DFT-r2SCAN gives Zr substituting for Sc (site 1 of 2) in Sc2In3AlN6 in P3m1 (1 in 6) a lattice parameter a of 3.197 Å, a lattice parameter c of 15.71 Å, an average bond length at the dopant site (6 nearest neighbors) of 2.242 Å and a volume change per atom of 0.411 %.

DFT-PBE gives O at the N position (next to 6 Mo) in TiMo$_{3}$N$_{4}$ in P$\bar{6}$m2, no. 187 (+1.5% (0001) epitaxial strain, dopant fraction 1/16) a lattice parameter a of 2.899 Å, a lattice parameter c of 11.26 Å, an average bond length at the dopant site (6 nearest neighbors) of 2.275 Å and a volume change per atom of 0.141 %.